Simulation summary

compound  case  theory  remark  segregation energy at the most stable site, relative to a substitutional site in bulk Si (negative = favorable segregation) [eV]
B substituting for Si at the Σ9 (221)[1-10] symmetric tilt grain boundary in diamond-cubic Si  charge 0, one solute atom per 1.33 nm²  DFT-r2SCAN  not checked against measurements; its zero is rough, as the thin grains aren't like the bulk; a carrier is delocalized, so it depends on the cell's size  -0.19